compound; case; functional; remark; ν_O-H (harmonic) [1/cm]; interatomic distance of the O–H bond [Å]; Bader charge of the hydrogen atom [e]
amorphous indium tin zinc oxide (In:Sn:Zn = 1:1:1 in atomic ratio) with interstitial hydrogen; +1 charge, hydroxyl H on an O linked to Zn at 1.96 Å and In at 2.08, 2.24 Å, next O at 1.5 Å from H; DFT (r2SCAN); "a learned potential made the glass; this method's wavenumbers just missed their lab check"; 2538; 1.025; 0.63